Simulation summary

We ran r2SCAN+SOC on Al substituting for In in Y6PtIn2 (P-62m) (1 in 6) and found that its substitution energy is 0.6 eV.
We ran optB88-vdW on Au replacing Ga (4-fold site) in Sr$_{2}$ZnGa$_{3}$Al$_{4}$ (P$\bar{4}$m2, #115) (1 in 12) (remark: doubtful: it includes the strain energy of another functional's geometry) and found that its substitution energy is -0.7 eV.
We ran r2SCAN+rVV10 on Al replacing In in Y$_{6}$FeIn$_{2}$ (P$\bar{6}$2m, #189) (1 in 6) and found that its substitution energy is 0.6 eV.
We ran DFT (PBEsol) on Ca replacing Ba in BaTiBi$_{3}$ (P6$_{3}$/mmc, #194) (1 in 6) and found that its substitution energy is 1.0 eV.